Computed values

CsCl-type VRu by DFT-PBEsol -> density of electronic states g(E) within roughly 0.4 eV on either side of the Fermi level 1.618 states/eV per atom
Sr2PdIn2Sn4 (I4/mmm), neutral Pd_i defect, calculated in a cell of 36 atoms by r2SCAN+rVV10 -> density of electronic states g(E) within roughly 0.4 eV on either side of the Fermi level 0.444 states/eV per atom
Hf4Co7Ge6 (Im-3m), Ta_Hf defect, substitution level 1/8 by DFT-HSE06 -> density of electronic states g(E) within roughly 0.4 eV on either side of the Fermi level 0.315 states/eV per atom
InSbTe2, S_Te defect (5-fold site) in a sheet, substitution level 1/16 by DFT-r2SCAN -> density of electronic states g(E) within roughly 0.4 eV on either side of the Fermi level 0.279 states/eV per atom
Pd3S (Cmcm), Cd_Pd defect (10-fold site), substitution level 1/24 by vdW-DF-cx -> density of electronic states g(E) within roughly 0.4 eV on either side of the Fermi level 0.544 states/eV per atom
Ti5ReMo2 (Pmm2) by DFT-PBEsol -> density of electronic states g(E) within roughly 0.4 eV on either side of the Fermi level 1.374 states/eV per atom, G_VRH 49.33 GPa, Young's modulus (Voigt–Reuss–Hill average) 134.4 GPa, Γ-point frequency of the computational cell's topmost phonon branch 273.6 1/cm, mixing energy relative to Ti5Mo3 and Ti5Re3 in the Pmm2 structure 1.064 meV atom⁻¹, Voigt-Reuss-Hill Poisson ratio ν_VRH 0.363
Hf2Ge (P-62m), Zr_Hf defect (11-fold site), substitution level 1/18 by DFT-HSE06 -> density of electronic states g(E) within roughly 0.4 eV on either side of the Fermi level 0.350 states/eV per atom
CaLaGaSi (Amm2), neutral V_Ca defect, calculated in a cell of 28 atoms by DFT-HSE06 -> density of electronic states g(E) within roughly 0.4 eV on either side of the Fermi level 0.381 states/eV per atom
Co2HfSi2 (I4/mmm) by DFT-PBEsol -> density of electronic states g(E) within roughly 0.4 eV on either side of the Fermi level 0.547 states/eV per atom
Hf3ZrTi2N6 (P4/mmm), neutral V_N defect (next to 2 Hf and 4 Ti), calculated in a cell of 48 atoms by DFT-r2SCAN -> density of electronic states g(E) within roughly 0.4 eV on either side of the Fermi level 0.377 states/eV per atom
ScTaC2 (Pmmn), B substituting for C (next to 2 Sc and 4 Ta), 6.25% B by DFT-PBEsol -> density of electronic states g(E) within roughly 0.4 eV on either side of the Fermi level 0.199 states/eV per atom
Ni3Au2CuSn6 (P-3m1) by DFT-HSE06 -> density of electronic states g(E) within roughly 0.4 eV on either side of the Fermi level 0.330 states/eV per atom
rhombohedral LaCuO3, Lu_La defect, substitution level 1/8 by HSEsol -> density of electronic states g(E) within roughly 0.4 eV on either side of the Fermi level 0.187 states/eV per atom
Ti2PSb (P63/mmc), Cd_Sb defect, dopant: Cd, 12.5% by DFT-HSE06 -> density of electronic states g(E) within roughly 0.4 eV on either side of the Fermi level 0.384 states/eV per atom
V2Al2B (Amm2) by DFT (LDA) -> density of electronic states g(E) within roughly 0.4 eV on either side of the Fermi level 0.643 states/eV per atom
RuCoCu2Al6 (P3m1), neutral Cu vacancy (next to 8 Al and 3 Co), 30-atom cell by DFT (LDA) -> density of electronic states g(E) within roughly 0.4 eV on either side of the Fermi level 0.390 states/eV per atom